* amorphous-phase InGaZnO4, In atom (neighbours O at 2.08, 2.19, 2.21, 2.22 and 2.42 Å; nearest metal Zn at 2.95 Å; 2.14 Å from the defect) with the most spin in its sphere at an O vacancy (charge +1; the missing O was bonded to 1 In and 3 Zn; nearest metals Zn at 1.9 Å, Zn at 2.1 Å, In at 2.1 Å, Zn at 2.5 Å and Ga at 3.3 Å): r²SCAN (remark: not checked against measurements; a learned potential made the glass; it may ionize in a larger cell; this method's Ga and In couplings were 30 to 70% too small in two measured radicals; the isotropic part lacks core polarization; this form is never the stable one in HSE06) ¹¹⁵In hyperfine tensor average (Axx + Ayy + Azz)/3 2268 MHz, ¹¹⁵In hyperfine coupling tensor principal component (smallest in magnitude) 2222 MHz, ¹¹⁵In hyperfine coupling tensor principal component (intermediate in magnitude) 2225 MHz, principal ¹¹⁵In hyperfine coupling constant of greatest magnitude 2356 MHz